Computed values

According to ωB97M-V/SMD//B3LYP-D4, the third transition state in the aqueous cleavage of the Hf-O bond of Hf(OH)3-OTi(OH)3 (a cluster model of doped or mixed HfO2) by H3PO4 (3 further explicit waters, etchant at 1 mol/L, a path on which the metal first binds the new group; at this point: Hf-O breaks) has a bond order (Wiberg) of the Hf–O linkage to the departing fragment of 0.08. According to ωB97M-V/SMD//B3LYP-D4, the first transition state in the aqueous cleavage of the Hf-O bond of Hf(OH)3-OAl(OH)2(H2O) (a cluster model of doped or mixed HfO2) by H2O2 (keeping its O-O bond) (3 further explicit waters, etchant at 1 mol/L, a path on which the metal first binds the new group; at this point: Hf-O forms) has a Wiberg index for the partially formed Hf-O bond of 0.09.